DFT results

Ga2SeTe in R3m, isolated sheet, 3 layers; DFT (LDA); hole effective mass mh* harmonically averaged over directions: 1.162 m0
NiPdSi2(100) in Pmn21, 6.8 Å film; DFT-PBE; vacuum work function: 4.62 eV
IrCo3Ru2 in P-3m1, (10-10) surface, 4.5 Å film; DFT-PBEsol; magnetic moment per atom: 0.85 μB/atom
CaO3Ta in R-3m; DFT-PBEsol; cell length a: 5.634 Å; lattice parameter c: 6.917 Å; D_calc: 7.049 g/cm^3; average nearest-neighbor distance ⟨dNN⟩: 2.158 Å; average distance from Ca to its 12 nearest neighbors: 2.819 Å
AlAs3In2 in I-4m2, neutral Al_i, 30-atom cell, from the pure elements; DFT-r2SCAN; formation energy E_f: 3.44 eV
InGa2P2As in Cm, neutral As vacancy, 36-atom cell; DFT-HSE06 (remark: doubtful); calculated widest DOS gap near the Fermi level EF: 1.031 eV; total magnetization of the cell: 0.494 μ_B; maximum local spin moment: 0.056 μ_B
AlGaNb6 in Pm-3; LAK; electronic density of states near the Fermi level (within about 0.4 eV): 1.143 states/eV per atom
AlN2Sc(11-20) in P-6m2, 7.0 Å film; DFT (LDA); valence band maximum below the vacuum level: 3.67 eV
PbSiO3 (lead metasilicate) in Pm-3m, F_O, 1 in 24; SevenNet-0 (machine-learned potential); substitutional energy: -0.54 eV
AlBN2 in Pm, O substituting for N (4-fold site), 1 in 16; DFT-r2SCAN; calculated widest DOS gap near the Fermi level EF: 2.092 eV; calculated energy separation between the highest filled and lowest empty states: 0.000 eV
MgO in Fm-3m, Bi substituting for Mg, 12.5% Bi; DFT-HSE06; calculated widest DOS gap near the Fermi level EF: 3.841 eV; calculated energy separation between the highest filled and lowest empty states: 0.000 eV; vs expt.: undoped MgO (Fm-3m): band gap 7.77 eV
ThSiO4, (110) film, about 13 Å thick; DFT-PBEsol; electron affinity χ: 2.78 eV
C4Cs4CuRh(11-20) in P-3m1, 8.4 Å film; DFT-PBEsol; average nearest-neighbor distance ⟨dNN⟩: 2.128 Å; film thickness (nucleus to nucleus): 6.998 Å; separation of the closest pair of atoms: 1.275 Å
PbSe2SnTe in R3m, isolated sheet, 1 layer; PET-OMat-S (machine-learned potential) (remark: doubtful: it includes the strain energy of another functional's geometry); enthalpy of formation: -0.28 eV/atom
Pb4Sb in P-1, Al_Pb (next to 10 Pb and 2 Sb), 1 in 28; DFT-PBE (remark: doubtful: the cells may differ in a second way, such as a distortion that only some of them made, so their differences needn't come from the stated change); electronic density of states near the Fermi level (within about 0.4 eV): 0.546 states/eV per atom
Au7InO4 in C2/m, neutral v_Au (site 4 of 4), 36-atom cell, from the pure elements; DFT-r2SCAN; formation energy E_f: -0.22 eV